Simulation summary

(001)-oriented Pd₂Ca₃As₄ surface in No. 12, film thickness 16.1 Å by rMS-RPBEl → E_vac − E_F 3.98 eV
Zr2Sn3S3Se7 in Cm, sheet, 2 layers by LDA (remark: doubtful) → E_vac − E_F 6.21 eV